Calculated properties

| Formula | System | Method | Remark | Result |
|---|---|---|---|---|
| ZrCl4/a-InGaZnO4 with 6.9 surface OH groups per nm² | molecular adsorption, coverage 0.86 nm⁻² | r2SCAN+rVV10 | one small patch, and a learned potential made the glass; the surface is metastable, as it has a lower form; a bond of the surface opens | Bader charge on the adsorbate (net, positive for electron loss) -0.21 e; shift in the local vacuum level above the surface upon adsorption 1.41 eV |
| methylated amorphous SiO2 with 2.8 Si-CH3/nm² and 1.4 OH/nm² (model of SiOCH) | reaction C2H3O2* + H2O → AcOH + OH* at a full inhibitor layer of acetic acid (bound by AcOH + OH* → C2H3O2* + H2O; 0.7 per nm²), 1.45 nm² surface unit cell, gas-phase pressure of 10 Pa | transition-state theory on r2SCAN+rVV10 | this method missed its lab check on layers' densities and losses; one patch of a glass that a learned potential made; the slab may have a lower form | activation energy for reaction out of the adsorbed state from the Arrhenius equation at 250 °C 0.40 eV; log10 of the prefactor of the reaction from the adsorbed state in s⁻¹ at 250 °C 10.2; log10 of the forward rate constant from the adsorbed state (s⁻¹) at 250 °C 6.3; decadic logarithm of the reverse reaction rate constant, k in s⁻¹, at 250 °C 7.4; log10 γ (γ = reaction probability per collision) at 250 °C -4.9 |